Relaxed structures from a DFT study of the reaction O-H* + VO(OiPr)3 → O-V(OH)(OiPr)3* (addition across a double bond) on α-cristobalite SiO2(101) with 4.9 single silanols per nm²

They can include metastable forms and reference structures, such as a clean host or a free molecule. Learned potentials proposed many of the starting structures, and made any amorphous part.

A slab (C9H37O68Si32V), relaxed in r2SCAN+rVV10 with the first 40 atoms held:
147
Lattice="12.8567 0 0 -2.0524 12.6918 0 0 0 27.5" pbc="T T F"
H 7.08 2.814 6
H 3.353 5.987 6
H -0.375 9.16 6
H 8.755 12.333 6
H 1.73 0.184 6.474
H 10.859 3.357 6.474
H 7.132 6.53 6.474
H 3.405 9.703 6.474
O 5.86 1.102 7.332
O 2.133 4.275 7.332
O 11.262 7.448 7.332
O 7.535 10.621 7.332
Si 6.589 2.542 7.355
Si 2.862 5.715 7.355
Si -0.866 8.888 7.355
Si 8.264 12.061 7.355
Si 2.254 0.295 7.843
O 9.267 0.518 7.773
Si 11.383 3.467 7.843
O 5.539 3.691 7.773
Si 7.656 6.64 7.843
O 1.812 6.864 7.773
Si 3.929 9.813 7.843
O 10.941 10.037 7.773
O 0 2.816 7.898
O 9.129 5.989 7.898
O 5.402 9.162 7.898
O 1.675 12.335 7.898
Si 5.232 0.017 8.345
O 2.383 1.84 8.29
Si 1.505 3.19 8.345
O 11.512 5.013 8.29
Si 10.634 6.363 8.345
O 7.785 8.186 8.29
Si 6.907 9.536 8.345
O 4.058 11.358 8.29
O 7.806 2.577 8.414
O 4.078 5.75 8.414
O 0.351 8.923 8.414
O 9.481 12.096 8.414
Si 9.101 1.72 8.85
Si 1.648 8.062 8.849
O 10.409 2.67 8.865
Si 5.379 4.892 8.851
O 6.68 5.85 8.862
O 2.952 9.017 8.866
Si 10.779 11.239 8.854
O -0.773 12.191 8.866
O 5.234 0.67 9.819
O 1.558 3.823 9.827
O 10.695 7.003 9.821
O 6.919 10.156 9.839
O 8.871 1.16 10.347
O 5.207 4.31 10.346
O 1.429 7.462 10.333
O 10.577 10.683 10.361
O 0.142 2.106 11.199
O 9.26 5.297 11.202
Si 4.63 0.406 11.291
Si 0.919 3.528 11.274
Si 10.033 6.718 11.255
O 5.494 8.514 11.311
Si 6.292 9.921 11.308
O 1.849 11.648 11.265
O -0.131 4.712 11.619
O 9.006 7.916 11.589
O 3.583 1.569 11.687
O 5.305 11.137 11.682
Si 9.425 1.34 11.856
Si 5.702 4.52 11.873
Si 1.946 7.639 11.856
Si 11.093 10.847 11.887
O 10.895 0.692 11.973
O 3.416 7.005 12.034
O 7.18 3.906 12.099
O -0.284 10.23 12.056
O 5.825 6.085 12.25
O 2.066 9.197 12.248
Si 12.415 1.097 12.325
O 9.566 2.898 12.27
Si 8.724 4.274 12.347
Si 1.267 10.598 12.349
O -1.669 12.397 12.342
O 5.837 0.46 12.358
O 2.06 3.541 12.413
O 11.187 6.722 12.392
Si 4.934 7.428 12.38
O 7.486 9.906 12.408
Si -0.352 5.848 12.747
Si 8.799 9.027 12.747
Si 3.409 2.727 12.82
O 4.663 3.745 12.827
O 0.912 6.853 12.829
O 10.074 10.025 12.848
Si 5.08 12.297 12.797
O 8.436 0.561 12.868
O 12.535 1.863 13.755
O 8.939 4.996 13.8
O 1.517 11.265 13.806
O 4.978 8.03 13.885
H 9.841 4.954 14.146
O -0.683 5.139 14.179
H 8.655 7.313 14.171
H 5.825 8.326 14.231
O 8.539 8.272 14.166
O 3.305 2.134 14.315
H -0.374 4.228 14.273
O 4.847 11.683 14.278
H 0.209 1.394 14.43
H -0.729 8.664 14.394
H 2.654 1.449 14.523
H 0.863 10.993 14.484
H 3.939 11.409 14.458
H 8.932 11.889 14.708
H 1.633 8.83 15.202
O 1.227 0.391 15.376
C -0.52 8.958 15.429
O -0.473 10.404 15.395
H 9.478 0.937 15.631
H 6.758 11.132 15.65
H 0.857 7.356 15.781
C 0.843 8.445 15.849
C 8.732 11.947 15.786
H 11.167 1.382 15.898
H 8.019 9.915 15.92
H 10.258 8.864 16.005
C 10.39 0.667 16.167
C 7.691 10.921 16.177
H 11.182 7.387 16.3
C 11.222 8.478 16.331
V -1.188 11.779 16.261
H 1.781 12.645 16.358
O 9.961 11.594 16.464
H 1.054 8.735 16.881
H 10.2 0.727 17.24
H 2.361 1.799 17.284
H 7.507 10.972 17.252
H 2.053 11.172 17.319
H 11.405 8.784 17.365
C 1.924 12.254 17.369
H 4.893 0.001 17.767
O -0.436 11.921 17.832
C 2.533 1.42 18.292
C 0.749 12.621 18.258
H 3.397 1.941 18.707
H 1.663 1.64 18.911
H 0.926 12.25 19.274

A slab (C9H37O68Si32V), relaxed in r2SCAN+rVV10 with the first 40 atoms held:
147
Lattice="12.8567 0 0 -2.0524 12.6918 0 0 0 27.5" pbc="T T F"
H 7.08 2.814 6
H 3.353 5.987 6
H -0.375 9.16 6
H 8.755 12.333 6
H 1.73 0.184 6.474
H 10.859 3.357 6.474
H 7.132 6.53 6.474
H 3.405 9.703 6.474
O 5.86 1.102 7.332
O 2.133 4.275 7.332
O 11.262 7.448 7.332
O 7.535 10.621 7.332
Si 6.589 2.542 7.355
Si 2.862 5.715 7.355
Si -0.866 8.888 7.355
Si 8.264 12.061 7.355
Si 2.254 0.295 7.843
O 9.267 0.518 7.773
Si 11.383 3.467 7.843
O 5.539 3.691 7.773
Si 7.656 6.64 7.843
O 1.812 6.864 7.773
Si 3.929 9.813 7.843
O 10.941 10.037 7.773
O 0 2.816 7.898
O 9.129 5.989 7.898
O 5.402 9.162 7.898
O 1.675 12.335 7.898
Si 5.232 0.017 8.345
O 2.383 1.84 8.29
Si 1.505 3.19 8.345
O 11.512 5.013 8.29
Si 10.634 6.363 8.345
O 7.785 8.186 8.29
Si 6.907 9.536 8.345
O 4.058 11.358 8.29
O 7.806 2.577 8.414
O 4.078 5.75 8.414
O 0.351 8.923 8.414
O 9.481 12.096 8.414
Si 9.102 1.718 8.847
Si 10.776 11.241 8.843
O 10.407 2.672 8.864
Si 5.378 4.891 8.853
O 6.681 5.847 8.864
Si 1.651 8.067 8.855
O 2.955 9.019 8.865
O -0.771 12.187 8.867
O 5.28 0.633 9.835
O 1.567 3.817 9.829
O 10.639 6.985 9.84
O 6.94 10.173 9.824
O 8.887 1.122 10.33
O 5.185 4.314 10.348
O 10.53 10.678 10.334
O 1.456 7.52 10.365
O 0.135 2.117 11.207
O 5.556 8.452 11.238
Si 4.672 0.361 11.3
Si 0.937 3.522 11.28
O 9.275 5.28 11.296
Si 10.036 6.705 11.311
Si 6.309 9.884 11.274
O 1.86 11.621 11.282
O -0.096 4.713 11.632
O 5.267 11.059 11.646
O 3.631 1.541 11.651
O 9.011 7.885 11.724
Si 9.443 1.295 11.839
Si 11.094 10.854 11.835
Si 5.701 4.481 11.876
Si 1.963 7.683 11.895
O -0.303 10.178 11.928
O 10.917 0.65 11.969
O 7.172 3.844 12.053
O 3.445 7.08 12.074
O 9.57 2.85 12.244
Si 12.436 1.079 12.319
O 5.821 6.042 12.283
O -1.611 12.4 12.281
O 5.846 0.374 12.411
O 2.091 3.513 12.408
Si 8.707 4.211 12.382
O 11.233 6.717 12.402
Si 4.992 7.421 12.36
O 2.041 9.228 12.372
O 7.49 9.906 12.378
Si 1.197 10.61 12.352
O 8.442 0.504 12.831
Si 3.422 2.67 12.798
O 4.665 3.706 12.838
Si -0.313 5.842 12.765
O 0.952 6.848 12.846
Si 8.816 9.078 12.794
O 10.084 10.083 12.835
Si 5.113 12.207 12.783
O -0.287 1.825 13.755
O 5.146 8.114 13.832
O 1.222 11.369 13.791
O 8.812 4.807 13.884
H 3.236 1.005 14.248
O 3.244 1.969 14.245
H 9.687 5.036 14.214
O -0.606 5.142 14.206
H 6.026 8.065 14.226
H -0.353 4.213 14.282
O 8.592 8.458 14.28
H 4.653 10.629 14.277
O 5.002 11.527 14.253
H -0.683 8.306 14.392
H 0.588 11.002 14.439
H 0.056 1.277 14.485
H 7.683 11.076 14.731
H 8.86 9.062 14.991
H 1.643 8.967 15.051
H 10.766 0.577 15.179
O -0.721 10.102 15.321
C -0.477 8.675 15.402
O -1.592 12.633 15.579
H 1.207 7.393 15.714
H 9.107 0.532 15.77
C 0.982 8.459 15.752
C 7.991 11.312 15.755
C 10.107 0.121 15.917
O 9.295 10.696 15.937
H 10.406 8.129 16.122
V 10.979 11.17 16.146
H 11.66 6.932 16.403
C 11.453 8.003 16.395
H 7.029 9.566 16.594
H 6.046 11.04 16.597
C 7.052 10.647 16.741
H 1.184 8.825 16.762
H 10.454 0.387 16.919
H 2.68 0.023 17.089
H -1.241 8.397 17.401
H 0.537 1.198 17.842
H 7.375 10.852 17.764
O -1.512 11.182 17.86
H 1.133 11.223 17.908
C 0.678 12.203 18.052
H 3.373 0.095 18.713
C -0.707 12.07 18.657
C 0.639 0.71 18.813
H 12.506 0.574 19.25
H 1.219 1.363 19.465
H -0.637 11.571 19.631

A slab (C9H37O68Si32V), relaxed in r2SCAN+rVV10 with the first 40 atoms held:
147
Lattice="12.8567 0 0 -2.0524 12.6918 0 0 0 27.5" pbc="T T F"
H 7.08 2.814 6
H 3.353 5.987 6
H -0.375 9.16 6
H 8.755 12.333 6
H 1.73 0.184 6.474
H 10.859 3.357 6.474
H 7.132 6.53 6.474
H 3.405 9.703 6.474
O 5.86 1.102 7.332
O 2.133 4.275 7.332
O 11.262 7.448 7.332
O 7.535 10.621 7.332
Si 6.589 2.542 7.355
Si 2.862 5.715 7.355
Si -0.866 8.888 7.355
Si 8.264 12.061 7.355
Si 2.254 0.295 7.843
O 9.267 0.518 7.773
Si 11.383 3.467 7.843
O 5.539 3.691 7.773
Si 7.656 6.64 7.843
O 1.812 6.864 7.773
Si 3.929 9.813 7.843
O 10.941 10.037 7.773
O 0 2.816 7.898
O 9.129 5.989 7.898
O 5.402 9.162 7.898
O 1.675 12.335 7.898
Si 5.232 0.017 8.345
O 2.383 1.84 8.29
Si 1.505 3.19 8.345
O 11.512 5.013 8.29
Si 10.634 6.363 8.345
O 7.785 8.186 8.29
Si 6.907 9.536 8.345
O 4.058 11.358 8.29
O 7.806 2.577 8.414
O 4.078 5.75 8.414
O 0.351 8.923 8.414
O 9.481 12.096 8.414
Si 1.644 8.064 8.849
Si 9.106 1.719 8.854
O 10.408 2.675 8.863
Si 5.377 4.892 8.856
O 6.679 5.848 8.863
O 2.954 9.013 8.866
Si 10.784 11.239 8.85
O -0.774 12.198 8.863
O 5.258 0.673 9.813
O 1.543 3.841 9.818
O 10.654 7.013 9.82
O 6.905 10.13 9.85
O 1.377 7.491 10.333
O 8.936 1.144 10.356
O 5.196 4.317 10.357
O 10.623 10.668 10.352
O 0.084 2.17 11.208
O 9.195 5.36 11.23
O 1.832 11.647 11.238
Si 4.609 0.404 11.258
Si 0.87 3.586 11.254
Si 9.993 6.77 11.265
Si 6.295 9.93 11.333
O 5.492 8.529 11.411
O 3.55 1.576 11.598
O -0.155 4.781 11.596
O 8.989 7.98 11.624
O 5.304 11.164 11.666
Si 1.925 7.651 11.847
Si 9.419 1.374 11.887
Si 5.663 4.515 11.898
O 3.383 6.978 11.931
Si -1.736 10.89 11.878
O 7.144 3.917 12.139
O -0.264 10.285 12.132
O 10.889 0.76 12.152
O 9.54 2.945 12.238
O -1.627 12.46 12.249
O 5.756 6.071 12.309
O 2.086 9.208 12.252
O 5.783 0.48 12.363
Si 12.44 1.138 12.357
O 2.025 3.586 12.388
Si 8.688 4.312 12.364
O 11.162 6.772 12.383
Si 4.862 7.418 12.416
O 7.486 9.959 12.428
Si 1.296 10.61 12.373
Si 3.341 2.711 12.737
Si -0.384 5.902 12.745
O 4.622 3.69 12.829
O 0.897 6.883 12.837
Si 8.818 9.104 12.783
O 10.07 10.127 12.832
Si 5.041 12.317 12.775
O 8.374 0.614 12.858
O -0.174 1.832 13.817
O 8.915 4.99 13.829
O 1.541 11.293 13.835
O 4.753 7.931 13.934
H 0.744 1.819 14.128
H 9.832 5.015 14.138
H 2.46 11.288 14.144
O 2.981 1.987 14.157
O -0.746 5.17 14.157
O 8.679 8.425 14.245
O 4.635 11.69 14.21
H 3.342 1.104 14.297
H -0.395 4.283 14.293
H 8.568 7.47 14.297
H 5.334 8.582 14.366
H 5.199 11.004 14.629
H 8.316 11.174 14.867
H 10.645 12.021 15.123
H 10.687 0.939 15.246
H 6.65 6.602 15.288
O 5.999 9.761 15.452
H 10.476 10.391 15.795
C 8.672 11.566 15.827
H 9.15 0.352 15.903
C 10.178 11.432 15.915
C 10.235 0.298 16.005
H 6.677 5.087 16.189
C 7.021 6.122 16.196
H 8.111 6.117 16.187
H 3.534 10.303 16.243
H 4.729 12.581 16.536
H 4.604 7.404 16.565
V 6.667 9.763 16.929
O 8.105 10.743 16.863
H 10.532 11.799 16.88
H 10.518 0.673 16.991
C 3.227 10.397 17.286
H 2.277 10.934 17.316
C 6.503 6.844 17.422
H 4.567 5.915 17.514
C 4.989 6.921 17.467
O 7.078 8.156 17.477
C 4.48 12.574 17.598
H 5.615 0.458 17.736
H 3.071 9.398 17.691
O 5.524 10.452 18.059
C 4.275 11.151 18.083
H 7.333 0.366 18.158
H 6.872 6.345 18.326
H 4.658 7.477 18.345
H 3.988 11.165 19.141

A slab (C9H37O68Si32V), relaxed in r2SCAN+rVV10 with the first 40 atoms held:
147
Lattice="12.8567 0 0 -2.0524 12.6918 0 0 0 27.5" pbc="T T F"
H 7.08 2.814 6
H 3.353 5.987 6
H -0.375 9.16 6
H 8.755 12.333 6
H 1.73 0.184 6.474
H 10.859 3.357 6.474
H 7.132 6.53 6.474
H 3.405 9.703 6.474
O 5.86 1.102 7.332
O 2.133 4.275 7.332
O 11.262 7.448 7.332
O 7.535 10.621 7.332
Si 6.589 2.542 7.355
Si 2.862 5.715 7.355
Si -0.866 8.888 7.355
Si 8.264 12.061 7.355
Si 2.254 0.294 7.843
O 9.266 0.518 7.774
Si 11.383 3.467 7.843
O 5.539 3.691 7.774
Si 7.656 6.64 7.843
O 1.812 6.864 7.774
Si 3.929 9.813 7.843
O 10.942 10.037 7.774
O 0 2.816 7.898
O 9.129 5.989 7.898
O 5.402 9.162 7.898
O 1.675 12.335 7.898
Si 5.232 0.017 8.345
O 2.383 1.84 8.29
Si 1.505 3.19 8.345
O 11.512 5.013 8.29
Si 10.634 6.363 8.345
O 7.785 8.186 8.29
Si 6.907 9.536 8.345
O 4.058 11.358 8.29
O 7.806 2.577 8.414
O 4.078 5.75 8.414
O 0.351 8.923 8.414
O 9.48 12.096 8.414
Si 9.107 1.719 8.849
Si 10.775 11.24 8.848
O 10.407 2.677 8.862
Si 5.375 4.889 8.852
O 6.679 5.844 8.866
Si 1.651 8.067 8.855
O 2.955 9.018 8.866
O -0.773 12.188 8.866
O 5.295 0.655 9.824
O 1.564 3.833 9.819
O 10.645 6.989 9.836
O 6.898 10.17 9.829
O 8.938 1.132 10.341
O 5.159 4.292 10.339
O 10.535 10.682 10.344
O 1.458 7.518 10.367
O 0.11 2.143 11.198
O 1.813 11.635 11.183
Si 4.642 0.365 11.264
Si 0.895 3.558 11.251
O 9.183 5.365 11.291
Si 9.999 6.761 11.298
O 5.545 8.492 11.319
Si 6.295 9.931 11.307
O 3.59 1.55 11.594
O -0.121 4.765 11.579
O 9.024 7.99 11.664
O 5.266 11.116 11.687
Si 11.09 10.873 11.85
Si 9.428 1.366 11.867
Si 5.66 4.47 11.868
Si 1.946 7.693 11.902
O -0.297 10.224 11.96
O 10.9 0.746 12.113
O 7.133 3.845 12.06
O 3.418 7.073 12.116
O 9.555 2.937 12.214
Si 12.446 1.116 12.346
O 5.766 6.028 12.262
Si 1.22 10.637 12.313
O -1.62 12.432 12.256
O 5.773 0.377 12.414
O 2.046 3.548 12.389
Si 8.657 4.272 12.371
O 11.181 6.73 12.407
Si 4.974 7.43 12.399
O 2.045 9.246 12.35
O 7.504 9.987 12.373
Si 3.363 2.669 12.738
Si -0.353 5.866 12.742
O 8.378 0.614 12.825
O 4.626 3.674 12.835
O 0.903 6.885 12.849
Si 8.807 9.135 12.796
Si 5.084 12.274 12.817
O 10.105 10.1 12.868
O 1.319 11.423 13.736
O -0.182 1.831 13.8
O 8.746 4.868 13.876
O 5.253 8.073 13.859
H 0.727 1.796 14.13
O 3.025 1.919 14.15
H 3.295 0.991 14.197
H -0.47 4.141 14.157
O -0.622 5.095 14.152
H 9.612 5.129 14.203
H 2.812 5.43 14.34
O 8.604 8.506 14.275
O 4.993 11.689 14.315
H 1.878 10.982 14.407
H 7.71 8.193 14.459
H 4.327 11.021 14.531
H 4.65 7.828 14.592
H 0.071 8.827 14.78
C 2.594 5.288 15.399
O 2.946 10.036 15.35
H 10.732 7.94 15.535
H 2.662 4.222 15.625
H 1.572 5.624 15.586
H -1.596 10.474 15.601
O 3.545 7.447 15.841
C -0.216 8.859 15.839
H -0.826 6.788 15.892
H 0.041 11 16.009
H 4.595 5.73 16.05
C -1.226 7.772 16.134
C -0.715 10.241 16.204
C 3.57 6.062 16.257
V 2.673 8.879 16.44
H 5.578 9.929 16.477
O 0.977 8.567 16.611
H 3.985 11.835 17.011
H 11.355 7.797 17.19
H -0.994 10.272 17.259
C 5.695 9.731 17.546
C 3.281 5.948 17.74
H 5.872 8.665 17.696
H 6.574 10.279 17.889
H 2.264 6.285 17.957
O 3.337 9.36 17.982
H 3.364 4.906 18.052
C 4.128 11.645 18.076
H 3.982 6.543 18.327
C 4.469 10.188 18.316
H 4.95 12.276 18.421
H 3.225 11.925 18.618
H 4.619 10.013 19.388

A slab (C9H37O68Si32V), relaxed in r2SCAN+rVV10 with the first 40 atoms held:
147
Lattice="12.8567 0 0 -2.0524 12.6918 0 0 0 27.5" pbc="T T F"
H 7.08 2.814 6
H 3.353 5.987 6
H -0.375 9.16 6
H 8.755 12.333 6
H 1.73 0.184 6.474
H 10.859 3.357 6.474
H 7.132 6.53 6.474
H 3.405 9.703 6.474
O 5.86 1.102 7.332
O 2.133 4.275 7.332
O 11.262 7.448 7.332
O 7.535 10.621 7.332
Si 6.589 2.542 7.355
Si 2.862 5.715 7.355
Si -0.866 8.888 7.355
Si 8.264 12.061 7.355
Si 2.254 0.295 7.843
O 9.267 0.518 7.773
Si 11.383 3.467 7.843
O 5.539 3.691 7.773
Si 7.656 6.64 7.843
O 1.812 6.864 7.773
Si 3.929 9.813 7.843
O 10.941 10.037 7.773
O 0 2.816 7.898
O 9.129 5.989 7.898
O 5.402 9.162 7.898
O 1.675 12.335 7.898
Si 5.232 0.017 8.345
O 2.383 1.84 8.29
Si 1.505 3.19 8.345
O 11.512 5.013 8.29
Si 10.634 6.363 8.345
O 7.785 8.186 8.29
Si 6.907 9.536 8.345
O 4.058 11.358 8.29
O 7.806 2.577 8.414
O 4.078 5.75 8.414
O 0.351 8.923 8.414
O 9.481 12.096 8.414
Si 10.776 11.238 8.845
Si 9.11 1.721 8.85
O 10.408 2.68 8.861
Si 5.377 4.89 8.853
O 6.679 5.847 8.864
Si 1.649 8.067 8.852
O 2.955 9.017 8.865
O -0.774 12.188 8.866
O 5.248 0.616 9.848
O 1.527 3.849 9.812
O 10.676 7.007 9.821
O 6.922 10.161 9.834
O 5.192 4.299 10.346
O 10.531 10.654 10.329
O 8.958 1.154 10.353
O 1.432 7.52 10.359
O 0.148 2.12 11.224
O 9.202 5.334 11.202
Si 4.627 0.367 11.32
Si 0.882 3.564 11.255
Si 9.998 6.742 11.253
O 5.48 8.508 11.273
Si 6.276 9.921 11.292
O 1.775 11.645 11.305
O -0.173 4.735 11.609
O 8.979 7.943 11.594
O 3.613 1.579 11.668
O 5.285 11.138 11.656
Si 11.061 10.829 11.844
Si 9.449 1.38 11.881
Si 5.675 4.505 11.879
Si 1.921 7.666 11.892
O -0.332 10.166 11.983
O 10.919 0.767 12.142
O 7.153 3.901 12.119
O 3.396 7.049 12.075
O 5.788 6.074 12.241
O 9.563 2.949 12.254
O -1.637 12.383 12.251
O 5.793 0.364 12.439
Si 12.478 1.094 12.372
O 2.058 3.615 12.355
Si 8.694 4.303 12.351
O 11.151 6.74 12.39
Si 4.935 7.438 12.366
O 2.028 9.217 12.373
O 7.445 9.905 12.411
Si 1.169 10.606 12.391
Si -0.394 5.865 12.748
O 8.39 0.628 12.827
Si 3.353 2.737 12.773
O 4.639 3.723 12.843
O 0.886 6.852 12.834
Si 8.769 9.051 12.756
O 10.032 10.062 12.831
Si 5.111 12.267 12.817
O -0.11 1.769 13.832
O 8.902 5.02 13.806
O 5.032 8.059 13.859
O 1.251 11.256 13.858
H 0.818 1.78 14.118
O 2.922 2.108 14.2
H 9.804 4.979 14.154
O -0.745 5.155 14.173
H 8.653 7.362 14.215
O 8.526 8.319 14.188
H 5.889 8.356 14.184
H 2.855 9.545 14.171
H -0.378 4.278 14.328
O 5.089 11.637 14.296
H 4.431 10.949 14.529
H 3.469 1.404 14.618
H -0.986 11.023 14.62
H 6.473 1.767 14.734
H 0.042 8.763 14.778
H 11.141 8.644 14.94
O 3.068 9.96 15.02
H 5.25 2.921 15.298
C -0.809 9.025 15.41
O 4.421 0.308 15.492
C 5.963 2.159 15.613
C -0.914 10.526 15.594
V 1.903 11.274 15.592
H 9.842 10.613 15.985
O 0.284 11.015 16.212
H 6.709 2.636 16.253
C 5.281 1.052 16.391
H -0.685 8.536 16.379
C 10.77 10.937 16.46
H 10.74 12.02 16.582
H 6.032 0.346 16.751
H 5.374 11.087 16.971
H 3.71 9.262 17.072
O 2.718 11.012 17.13
H 3.67 2.245 17.17
H 10.84 10.471 17.445
C 4.444 1.57 17.543
C 3.612 10.113 17.758
C 4.969 10.772 17.934
H 3.971 0.747 18.079
H 5.075 2.124 18.241
H 5.665 10.063 18.386
H 4.891 11.642 18.59
H 2.009 9.225 18.9
C 2.992 9.665 19.07
H 3.63 8.92 19.546
H 2.882 10.513 19.748

A slab (C9H37O68Si32V), relaxed in r2SCAN+rVV10 with the first 40 atoms held:
147
Lattice="12.8567 0 0 -2.0524 12.6918 0 0 0 27.5" pbc="T T F"
H 7.08 2.814 6
H 3.353 5.987 6
H -0.375 9.16 6
H 8.755 12.333 6
H 1.73 0.184 6.474
H 10.859 3.357 6.474
H 7.132 6.53 6.474
H 3.405 9.703 6.474
O 5.86 1.102 7.332
O 2.133 4.275 7.332
O 11.262 7.448 7.332
O 7.535 10.621 7.332
Si 6.589 2.542 7.355
Si 2.862 5.715 7.355
Si -0.866 8.888 7.355
Si 8.264 12.061 7.355
Si 2.254 0.295 7.843
O 9.267 0.518 7.773
Si 11.383 3.467 7.843
O 5.539 3.691 7.773
Si 7.656 6.64 7.843
O 1.812 6.864 7.773
Si 3.929 9.813 7.843
O 10.941 10.037 7.773
O 0 2.816 7.898
O 9.129 5.989 7.898
O 5.402 9.162 7.898
O 1.675 12.335 7.898
Si 5.232 0.017 8.345
O 2.383 1.84 8.29
Si 1.505 3.19 8.345
O 11.512 5.013 8.29
Si 10.634 6.363 8.345
O 7.785 8.186 8.29
Si 6.907 9.536 8.345
O 4.058 11.358 8.29
O 7.806 2.577 8.414
O 4.078 5.75 8.414
O 0.351 8.923 8.414
O 9.481 12.096 8.414
Si 10.776 11.238 8.845
Si 9.11 1.721 8.851
O 10.408 2.68 8.861
Si 5.378 4.89 8.853
O 6.679 5.847 8.864
Si 1.649 8.067 8.852
O 2.954 9.018 8.865
O -0.774 12.188 8.866
O 5.248 0.617 9.847
O 1.527 3.847 9.813
O 10.675 7.008 9.821
O 6.921 10.163 9.833
O 5.192 4.297 10.345
O 10.528 10.655 10.329
O 8.957 1.154 10.353
O 1.44 7.518 10.36
O 0.145 2.123 11.228
O 9.201 5.335 11.203
Si 4.624 0.372 11.319
Si 0.881 3.566 11.257
Si 9.997 6.744 11.253
O 5.476 8.513 11.273
Si 6.272 9.926 11.29
O 1.765 11.654 11.302
O -0.172 4.74 11.609
O 8.977 7.944 11.593
O 3.614 1.586 11.665
O 5.281 11.142 11.652
Si 11.056 10.83 11.844
Si 9.446 1.38 11.882
Si 5.675 4.507 11.878
Si 1.923 7.671 11.895
O -0.337 10.167 11.982
O 10.916 0.767 12.144
O 7.153 3.902 12.12
O 3.398 7.06 12.095
O 5.79 6.077 12.234
O 9.562 2.95 12.253
O -1.641 12.384 12.251
O 5.787 0.364 12.439
Si 12.475 1.095 12.374
O 2.056 3.618 12.358
Si 8.694 4.303 12.352
O 11.149 6.743 12.39
Si 4.941 7.443 12.371
O 2.026 9.226 12.366
O 7.442 9.91 12.407
Si 1.163 10.612 12.387
Si -0.394 5.87 12.748
O 8.385 0.631 12.827
Si 3.354 2.742 12.774
O 4.638 3.73 12.844
O 0.884 6.859 12.834
Si 8.764 9.053 12.753
O 10.028 10.061 12.831
Si 5.107 12.268 12.817
O -0.114 1.768 13.835
O 8.903 5.02 13.807
O 5.066 8.061 13.864
O 1.249 11.257 13.856
H 0.814 1.775 14.123
H 2.84 9.573 14.148
O 2.927 2.11 14.201
H 9.805 4.979 14.155
O -0.744 5.159 14.172
H 8.655 7.366 14.216
H 5.936 8.337 14.173
O 8.508 8.32 14.183
H -0.375 4.282 14.327
O 5.089 11.637 14.295
H 4.436 10.948 14.535
H 3.477 1.404 14.613
H -0.977 11.002 14.596
H 0.078 8.753 14.747
H 6.525 1.727 14.763
H 11.177 8.613 14.882
O 3.056 9.949 15.015
H 5.291 2.893 15.278
C -0.784 8.999 15.37
O 4.43 0.302 15.481
C 5.992 2.132 15.623
C -0.909 10.498 15.566
V 1.899 11.269 15.591
H 9.842 10.552 15.93
O 0.274 10.994 16.204
H 6.721 2.613 16.278
H -0.668 8.502 16.335
C 5.281 1.037 16.394
C 10.758 10.885 16.421
H 4.887 9.474 16.597
H 10.712 11.966 16.551
H 6.017 0.323 16.773
H 3.677 2.262 17.135
H 2.683 8.344 17.14
O 2.676 11.028 17.14
H 10.821 10.411 17.402
H 5.302 11.013 17.37
C 4.429 1.574 17.526
C 4.847 10.035 17.529
C 3.408 10.175 18.002
H 3.927 0.762 18.052
C 2.685 8.842 18.11
H 5.054 2.118 18.237
H 5.425 9.505 18.289
H 1.656 8.99 18.438
H 3.195 8.203 18.833
H 3.396 10.678 18.978
